Simulation summary

Within DFT (r2SCAN), Y2CuAl3 (space group Cm) is found to have a number of electrons in occupied 4d states per Y atom of 2.2, a band center ε_4d − E_F of occupied Y states of -2.00 eV, a number of electrons in occupied 3d states per Cu atom of 9.7, a band center ε_3d − E_F of occupied Cu states of -3.24 eV, a number of electrons in occupied 3p states per Al atom of 2.4 and a band center ε_3p − E_F of occupied Al states of -2.50 eV.
Within DFT (r2SCAN), orthorhombic zirconium titanium zinc nitride ZrTiZnN (space group Cmcm) is found to have an unscreened free-carrier plasma energy ħω_p of 3.08 eV, a minimum unscreened ħω_p over polarizations of 2.37 eV, a ħω of the lowest plasmon of 15.79 eV, a solar absorptivity of the opaque material of 45 %, a visible light transmission (VLT) through a 10 nm film of 23 % and a hyperbolic window width of 0.00 eV.